First-principles data

SrGe$_2$O$_4$ in #2
functional: r2SCAN
computed minimum direct energy gap: 3.17 eV

Li$_3$Be$_2$As$_2$Cl in #139
functional: HSE06
computed minimum direct energy gap: 2.01 eV